trigonal Bi4P2Se3 [#164]; PET-MAD-S 1.6+D3(BJ) (machine-learned potential); volume 26.7 Å^3/atom
tetragonal AgAu5Pt2 [#139], -2% [110] uniaxial strain; DFT (PBEsol); lowest optical-branch frequency at the BZ center (negative for an imaginary mode) 58.25 cm-1